* the reaction Al(CH3CH(CH2)CH3)(hfac)* → Al(CH3CH(CH2)CH3)* + hfac* on Al-terminated θ-CuAl2(001), hfac: hexafluoroacetylacetonate: RPBE//rev-vdW-DF2 (remark: the barrier may be too low, as DFT didn't follow the whole path) activation barrier from the adsorbed reactant 1.18 eV
* gas-phase electron-impact dissociative ionization W(CO)4(OH2) + e⁻ → CO⁺ + W(CO)3(OH2) + 2e⁻: B2GP-PLYP-D3(BJ)//ωB97X-D3(BJ) (remark: not checked against measurements) thermochemical threshold energy at 0 K 15.98 eV
* one adsorbed Ir atom at an A-type step (square microfacet) of Ir(111) with an alternating Ir–Ti step edge: transition-state theory on PBEsol with r2SCAN+rVV10's prefactor (remark: the same calculation in r2SCAN+rVV10 missed its lab check on barriers; the added element's arrangement is assumed) rate per path of descending the step by a hop (25 °C) 0.0019 s⁻¹, rate per path of descending the step by a hop (100 °C) 2.1 s⁻¹, rate per path of descending the step by a hop (250 °C) 6100 s⁻¹, rate per path of descending the step by a hop (400 °C) 510000 s⁻¹
* gas-phase dissociative attachment (e + Ir(NH2) → NH2 + Ir⁻): B2GP-PLYP-D3(BJ)//ωB97X-D3(BJ) (remark: not checked against measurements) thermochemical threshold energy at 0 K 1.60 eV
* O(2×1)/Mo(110) with threefold-hollow adsorption at θ_O = 0.5, Si atom (in C3H9Si; bonded to 3 C, and to O of the surface) of reacted SiMe3(OMe) (split into C3H9Si (on O) and CH3O (on Mo)), adsorbate coverage of 0.89 per nm²: r2SCAN ΔSCF on r2SCAN+rVV10 geometries (remark: its lab check passed, but had no case like this; other products may be lower) core-level Si 2p3/2 binding energy (from the Fermi level, calibrated to one measured line) 101.10 eV
* isolated As⁰–Ru⁰ atom pair, pair energy minus the sum of the isolated-atom energies, lowest state found: scalar-relativistic MP2 (remark: not checked against measurements) interaction energy (1.8 Å apart) -1.834 eV
* Th-segregated Ir(111)/TiN(001) coincidence interface, on the most loosely packed Ir site, 1.02 nm²/solute, 16:11 matched surface cells, rotated 4.3°, TiN strained by 3.6%/0.3%: r²SCAN (remark: not checked against measurements; an idealized interface, with no sites tried inside the TiN) segregation energy from a substitutional site in bulk Ir (negative if bound) -1.29 eV
* a free-standing (101) film of 8 cation layers cut from polar orthorhombic (Pca21) HfO2, polar axis c, with 1 H2O taken up on each face and 1 × (H⁺ taken off on the positive face and H⁺ added on the negative face) per 36 Å² cell: LDA on r2SCAN+rVV10 geometries (remark: not checked against measurements; sensitive to the arrangement of H) vacuum level at the polarization's positive face minus that at its negative face -0.21 eV